First-principles data

polar orthorhombic (Pca21) Hf0.5Zr0.5O2 with Mg on 3.12% of the cation sites and compensating vacancies on 1.56% of the O sites, (111) film at +3% biaxial strain, one quasi-random Zr16Hf15MgO63 cell, uniform polarization reversal with oxygen crossing the cation planes, through Pbcm by r2SCAN+rVV10 → saddle-point volume per cation site 34.14 Å^3, calculated bandgap energy (at the transition state) 4.00 eV
polar orthorhombic (Pca21) Hf0.5Zr0.5O2, clamped to the polar phase's (111) plane at -3% biaxial strain, in its own lowest orientation, one quasi-random Hf16Zr16O64 cell by r2SCAN+rVV10 → average volume per cation 32.34 Å^3, mean in-plane stress (tensile positive) -13.7 GPa
wz-AlN:Mg,Ta with 4.17% Mg and 2.08% Ta as percentages of all cation sites, zero stress, single Al45Mg2TaN48 SQS, lowest-energy unconstrained switching path found, 48 f.u. reversed by r2SCAN+rVV10 → saddle-point volume per cation site 21.45 Å^3, c/a ratio in the transition-state geometry 1.609, calculated bandgap energy (at the transition state) 3.22 eV
wurtzite Al0.67Sc0.33N doped with 16.7% La on the cation sites, film orientation (0001), 0% biaxial strain, single quasi-random Al24Sc16La8N48 supercell, lowest unconstrained path located for switching 48 formula units by r2SCAN+rVV10 → saddle-point volume per cation site 26.38 Å^3, c/a ratio in the transition-state geometry 1.527, calculated bandgap energy (at the transition state) 2.55 eV
wurtzite GaN doped with 16.7% B on the cation sites, (0001) thin film under -3% biaxial strain, one quasirandom Ga40B8N48 supercell by r2SCAN+rVV10 → average volume per cation 19.65 Å^3, c/a ratio 1.718, mean internal coordinate u 0.3720, mean in-plane stress (tensile positive) -16.7 GPa
vacancy-compensated Ca-doped Pca2₁ ZrO2, Ca on 3.12% of cation sites and vacancies on 1.56% of O sites, lattice-matched to the polar phase's (001) plane under -3% biaxial strain, own minimum-energy orientation, cation disorder from a single Zr31CaO63 SQS by r2SCAN+rVV10 → average volume per cation 33.51 Å^3, mean in-plane stress (tensile positive) -5.1 GPa
Hf0.5Zr0.5O2 (Pca2₁) doped with Ce at 25% of the cation sublattice, zero stress, single Hf12Zr12Ce8O64 SQS, lowest-energy unconstrained switching path found, 32 f.u. reversed by r2SCAN+rVV10 (remark: the saddle is unconfirmed) → saddle-point volume per cation site 35.26 Å^3, calculated bandgap energy (at the transition state) 2.35 eV
wurtzite Al0.83Sc0.17N doped with 50% Ga on the cation sites, zero stress, single Ga24Al16Sc8N48 SQS, lowest-energy unconstrained switching path found, 48 f.u. reversed by r2SCAN+rVV10 → saddle-point volume per cation site 23.32 Å^3, c/a ratio in the transition-state geometry 1.600, calculated bandgap energy (at the transition state) 2.98 eV
wz-AlN:Mg,Ta with 25% Mg and 12.5% Ta as percentages of all cation sites, (0001)-oriented film at +2% epitaxial strain, biaxial, one Al30Mg12Ta6N48 special quasirandom structure, uniform switching through the hexagonal layered (h-BN-type) phase by r2SCAN+rVV10 → saddle-point volume per cation site 20.39 Å^3, c/a ratio in the transition-state geometry 1.332, calculated bandgap energy (at the transition state) 1.00 eV
Hf0.5Zr0.5O2 (Pca2₁) doped with Ge at 6.25% of the cation sublattice, lattice-matched to the polar phase's (111) plane under -1% biaxial strain, own minimum-energy orientation, cation disorder from a single Hf15Zr15Ge2O64 SQS by r2SCAN+rVV10 → average volume per cation 33.03 Å^3, mean in-plane stress (tensile positive) -4.2 GPa
wurtzite AlN with Sc on 41.7% of the cation sites, (0001) film at +2% biaxial strain, one quasi-random Al28Sc20N48 cell by r2SCAN+rVV10 → average volume per cation 23.61 Å^3, c/a ratio 1.420, mean internal coordinate u 0.4192, mean in-plane stress (tensile positive) 3.6 GPa
Cd-doped orthorhombic Pbcn HfO2 with 3.12% of cation sites doped and charge-compensating O vacancies on 1.56% of O sites, zero stress, one Hf31CdO63 special quasirandom structure (SQS) by r2SCAN+rVV10 → average volume per cation 36.51 Å^3
rock salt AlN with Ga on 50% of the cation sites, stress-free, one quasi-random Al24Ga24N48 cell by r2SCAN+rVV10 → average volume per cation 17.57 Å^3
Zn-Ti codoped zincblende AlN with 16.7% and 16.7% of the cations replaced, respectively, zero stress, one Al32Zn8Ti8N48 special quasirandom structure (SQS) by r2SCAN+rVV10 → average volume per cation 21.81 Å^3
wurtzite GaN with Y on 33.3% of the cation sites, (0001) film at -2% biaxial strain, one quasi-random Ga32Y16N48 cell by r2SCAN+rVV10 → average volume per cation 25.99 Å^3, c/a ratio 1.626, mean internal coordinate u 0.3800, mean in-plane stress (tensile positive) -4.7 GPa
zinc blende GaN with Ge on 6.25% of the cation sites and compensating vacancies on 2.08% of the cation sites, stress-free, one quasi-random Ga44Ge3N48 cell by r2SCAN+rVV10 → average volume per cation 22.56 Å^3
Ca-substituted wurtzite AlN, 6.25% on cation sites, with 2.08% of N sites vacant to compensate, zero stress, one Al45Ca3N47 special quasirandom structure (SQS) by r2SCAN+rVV10 → average volume per cation 21.43 Å^3, c/a ratio 1.587, mean internal coordinate u 0.3880
Sr-Zr codoped zincblende GaN with 8.33% and 8.33% of the cations replaced, respectively, zero stress, one Ga40Sr4Zr4N48 special quasirandom structure (SQS) by r2SCAN+rVV10 → average volume per cation 24.48 Å^3
HfO2 (Pca2₁) doped with Ti at 6.25% of the cation sublattice, zero stress, one Hf30Ti2O64 special quasirandom structure (SQS) by r2SCAN+rVV10 → average volume per cation 32.82 Å^3, mean polar displacement of the anions from their fluorite sites 0.284 angstrom
polar orthorhombic (Pca21) Hf0.5Zr0.5O2 with W on 12.5% of the cation sites and compensating vacancies on 6.25% of the cation sites, stress-free, one quasi-random Zr14Hf12W4O64 cell, uniform polarization reversal through the tetragonal structure by r2SCAN+rVV10 (remark: the polar phase is strongly distorted; the tetragonal structure is distorted) → saddle-point volume per cation site 33.53 Å^3, calculated bandgap energy (at the transition state) 2.77 eV
wurtzite ZnO doped with 16.7% Mg on the cation sites, (0001) thin film under +3% biaxial strain, one quasirandom Zn40Mg8O48 supercell by r2SCAN+rVV10 → average volume per cation 23.94 Å^3, c/a ratio 1.499, mean internal coordinate u 0.3997, mean in-plane stress (tensile positive) 5.7 GPa
wz-AlN:Ca,V with 4.17% Ca and 2.08% V as percentages of all cation sites, zero stress, single Al45Ca2VN48 SQS, lowest-energy unconstrained switching path found, 48 f.u. reversed by r2SCAN+rVV10 → saddle-point volume per cation site 21.74 Å^3, c/a ratio in the transition-state geometry 1.623, calculated bandgap energy (at the transition state) 1.60 eV
polar orthorhombic (Pca21) HfO2 with Ba on 3.12% of the cation sites and compensating vacancies on 1.56% of the O sites, (001) film at +2% biaxial strain, one quasi-random Hf31BaO63 cell by r2SCAN+rVV10 → average volume per cation 34.39 Å^3, mean polar displacement of the anions from their fluorite sites 0.263 angstrom, mean in-plane stress (tensile positive) 8.0 GPa
wz-ZnO:Li,B with 16.7% Li and 16.7% B as percentages of all cation sites, zero stress, one Zn32Li8B8O48 special quasirandom structure (SQS) by r2SCAN+rVV10 → average volume per cation 21.23 Å^3, c/a ratio 1.597, mean internal coordinate u 0.3771
B1-phase GaN with Y occupying 41.7% of cation sites, zero stress, one Ga28Y20N48 special quasirandom structure (SQS) by r2SCAN+rVV10 → average volume per cation 24.48 Å^3
Pca21-phase HfO2 with Zr on 50% of cation sites, the Zr dopants taking adjacent cation planes normal to the polar phase's c axis in succession, fully relaxed Hf16Zr16O64 supercell by r2SCAN+rVV10 → average volume per cation 33.49 Å^3, mean polar displacement of the anions from their fluorite sites 0.288 angstrom
polar orthorhombic (Pca21) HfO2 with Si on 6.25% of the cation sites, (001) film at -1% biaxial strain, one quasi-random Hf30Si2O64 cell, uniform polarization reversal with oxygen crossing the cation planes, through Pbcm by r2SCAN+rVV10 → saddle-point volume per cation site 31.94 Å^3, calculated bandgap energy (at the transition state) 4.72 eV
Te-doped antipolar orthorhombic Pbca ZrO2 with 12.5% of the cation sites occupied by Te, zero stress, one Zr28Te4O64 special quasirandom structure (SQS) by r2SCAN+rVV10 → average volume per cation 34.40 Å^3
wz-AlN:Mg,Si with 8.33% Mg and 8.33% Si as percentages of all cation sites, (0001) thin film under -3% biaxial strain, one quasirandom Al40Mg4Si4N48 supercell by r2SCAN+rVV10 → average volume per cation 19.95 Å^3, c/a ratio 1.679, mean internal coordinate u 0.3734, mean in-plane stress (tensile positive) -15.8 GPa
wurtzite GaN with In on 41.7% of the cation sites, stress-free, one quasi-random Ga28In20N48 cell, lowest unconstrained path found for polarization reversal in 48 formula units by r2SCAN+rVV10 → saddle-point volume per cation site 26.51 Å^3, c/a ratio in the transition-state geometry 1.643, calculated bandgap energy (at the transition state) 1.07 eV
Al-doped antipolar orthorhombic Pbca Hf0.5Zr0.5O2 with 6.25% Al on the cation sites and 1.56% charge-compensating O vacancies on the O sites, zero stress, one Hf15Zr15Al2O63 special quasirandom structure (SQS) by r2SCAN+rVV10 → average volume per cation 32.94 Å^3
wurtzite ZnO doped with 33.3% Mg on the cation sites, film orientation (0001), +3% biaxial strain, single quasi-random Zn32Mg16O48 supercell, lowest unconstrained path located for switching 48 formula units by r2SCAN+rVV10 → saddle-point volume per cation site 23.43 Å^3, c/a ratio in the transition-state geometry 1.457, calculated bandgap energy (at the transition state) 2.12 eV